Simulation summary

transition state of the gas-phase reaction Si(CH3)3(N(CH3)2) + Si(NH2)(OSiH3)3 → Si(CH3)3(NHSi(OSiH3)3) + HN(CH3)2, singlet path; second reactant: a molecular model of an amino group on oxide; surface modeled: silicon oxynitride
functional: ωB97X-D3(BJ)
H-N distance (forming bond): 1.06 Å
Mayer bond index for the forming H-N bond: 0.80

gas-phase reaction HN(CH3)2 + cyclo[NHSiH2NHSiH2] → CH3N(CH3)SiH2NHSiH2NH2, second reactant: a molecular model of a silazane ring of two Si; surface modeled: silicon nitride
functional: ωB97X-D3(BJ)
H–N bond distance (reacting bond, first reactant): 1.01 Å
MBO(H–N) for the reacting bond in the first reactant: 0.98

gas-phase reaction Mo(CO)5 + cyclo[NHSiH2NHSiH2] → MoH(cyclo[NSiH2NHSiH2])(CO)5, second reactant: a molecular model of a silazane ring of two Si; surface modeled: silicon nitride
functional: ωB97X-D3(BJ)
H···N distance for the cleaved bond in the product: 3.69 Å
product Mayer bond order for the broken hydrogen–nitrogen bond: 0.02
newly formed Mo–H bond distance in the product: 1.72 Å
Mo–H Mayer bond order in the product (new bond): 0.68
newly formed Mo–N bond distance in the product: 2.12 Å
Mo–N Mayer bond order in the product (new bond): 0.69

gas-phase silylation Ru(Me-amd)2(CO)2 + SiH4 → Ru(Me-amd)(SiH3)(CO)2 + HMe-amd, HMe-amd: N,N'-dimethylacetamidine, Me-amd: N,N'-dimethylacetamidinate
functional: ωB97X-D3(BJ)
length of the newly formed H–N bond in the second product: 1.00 Å
Mayer bond order between the newly bonded H and N atoms in the second product: 0.97